Computed values

Lithium replacing zinc in ZnUO4 (P2_1/c) was studied in the study of a defect (r2SCAN, against HSE06's band edges), where its defect's formation energy in mid-gap, under the growth that favours it equals 0.41 eV.
the TaWSi4 (103) surface (P4/mmm) was studied in r2SCAN meta-GGA, where its surface energy equals 2.34 J/m².
Within r2SCAN meta-GGA, CuAl5O9 (P321) is found to have a formation energy of -2.83 eV per atom.
The (310) surface of CsAu4Sb12 (Im-3) was studied in r2SCAN meta-GGA, where its surface energy equals 0.28 J/m².